Computed values

Calculations on CdLi<sub>2</sub>Se<sub>2</sub>SnTe<sub>2</sub> [Fmm2] with PBEsol yield a shear modulus (Hill average) of 11.29 GPa, a Young's modulus (Hill average) of 30.11 GPa, a highest zone-centre vibration of the computed cell of 371.7 cm⁻¹, an energy of mixing from Li2CdSnTe4 and Li2CdSnSe4 in the I-42m structure of 9.504 meV/atom, a Poisson's ratio (Hill average) of 0.333 and a longitudinal speed of sound in a polycrystal of 3.068 km/s.

Calculations on NbTa<sub>5</sub> [P4/mmm] with MACE-MPA-0 (machine-learned potential) yield a shear modulus (Hill average) of 29.78 GPa, a Young's modulus (Hill average) of 84.98 GPa, an elastic constant C11 of 236.6 GPa, an elastic constant C12 of 170.8 GPa, an elastic constant C13 of 171.4 GPa and an elastic constant C33 of 238.6 GPa.

Calculations on O<sub>4</sub>PtSi [Cmmm] with MACE-MPA-0 (machine-learned potential) (remark: doubtful: the cell is unstable against strain in DFT) yield a shear modulus (Hill average) of 89.36 GPa, a Young's modulus (Hill average) of 239.4 GPa, a Poisson's ratio (Hill average) of 0.340, a longitudinal speed of sound in a polycrystal of 6.705 km/s, a transverse speed of sound in a polycrystal of 3.304 km/s and an elastic Debye temperature of 517.7 K.

With PET-OMat-S (machine-learned potential), we obtain for Co<sub>3</sub>Ir<sub>3</sub>Ni<sub>2</sub>Si<sub>4</sub> [I-42m] a shear modulus (Hill average) of 56.81 GPa, a Young's modulus (Hill average) of 155.2 GPa, a highest zone-centre vibration of the computed cell of 401.2 cm⁻¹, an energy of mixing from Ir3NiSi2 and Co3NiSi2 in the P-4m2 structure of 21.60 meV/atom, a Poisson's ratio (Hill average) of 0.366 and a longitudinal speed of sound in a polycrystal of 5.167 km/s.

With MACE-MPA-0 (machine-learned potential), we obtain for Cu<sub>2</sub>IrPt [Fm-3m] a shear modulus (Hill average) of 46.67 GPa, a Young's modulus (Hill average) of 130.3 GPa, an elastic constant C11 of 216.5 GPa, an elastic constant C12 of 205.6 GPa, an elastic constant C44 of 130.6 GPa and a Poisson's ratio (Hill average) of 0.396.

With HSE06, we obtain for CrN<sub>3</sub>Sc<sub>2</sub> [I4/mmm] (remark: not the ground state) a shear modulus (Hill average) of 180.2 GPa, a Young's modulus (Hill average) of 427.6 GPa, an elastic constant C11 of 483.8 GPa, an elastic constant C12 of 101.9 GPa, an elastic constant C13 of 105.2 GPa and an elastic constant C33 of 455.8 GPa.

Calculations on As<sub>2</sub>Ga<sub>4</sub>PSb [I-4] with PET-OMAD-S (machine-learned potential) yield a shear modulus (Hill average) of 38.48 GPa, a Young's modulus (Hill average) of 95.77 GPa, an elastic constant C11 of 97.90 GPa, an elastic constant C12 of 45.34 GPa, an elastic constant C13 of 44.58 GPa and an elastic constant C33 of 97.17 GPa.

With r2SCAN, we obtain for Pb<sub>4</sub>SSe<sub>2</sub>Te [Cmmm] a shear modulus (Hill average) of 28.73 GPa, a Young's modulus (Hill average) of 72.38 GPa, a Poisson's ratio (Hill average) of 0.260, a longitudinal speed of sound in a polycrystal of 3.341 km/s and a transverse speed of sound in a polycrystal of 1.903 km/s.

With r2SCAN, we obtain for Mg3La [Fm-3m] a shear modulus (Hill average) of 28.51 GPa, a Young's modulus (Hill average) of 68.74 GPa, an elastic constant C11 of 63.71 GPa, an elastic constant C12 of 26.47 GPa, an elastic constant C44 of 37.94 GPa and a Poisson's ratio (Hill average) of 0.205.

Calculations on Si<sub>3</sub>Ti<sub>2</sub> [Fdd2] with PET-OMAD-S (machine-learned potential) yield a shear modulus (Hill average) of 73.35 GPa, a Young's modulus (Hill average) of 188.1 GPa, a Poisson's ratio (Hill average) of 0.282, a longitudinal speed of sound in a polycrystal of 7.476 km/s, a transverse speed of sound in a polycrystal of 4.117 km/s and an elastic Debye temperature of 569.4 K.

Calculations on SiSn [Pnnm] with PET-OMAD-S (machine-learned potential) yield a shear modulus (Hill average) of 28.88 GPa, a Young's modulus (Hill average) of 74.27 GPa, a Poisson's ratio (Hill average) of 0.286, a Vickers hardness (empirical estimate) of 4.360 GPa, a longitudinal speed of sound in a polycrystal of 4.598 km/s and a transverse speed of sound in a polycrystal of 2.517 km/s.

With r2SCAN, we obtain for Cl<sub>5</sub>Fr<sub>2</sub>Na<sub>3</sub> [C2/m] a shear modulus (Hill average) of 8.83 GPa, a Young's modulus (Hill average) of 22.93 GPa, a highest zone-centre vibration of the computed cell of 197.7 cm⁻¹, a Poisson's ratio (Hill average) of 0.299, a longitudinal speed of sound in a polycrystal of 2.889 km/s and a transverse speed of sound in a polycrystal of 1.547 km/s.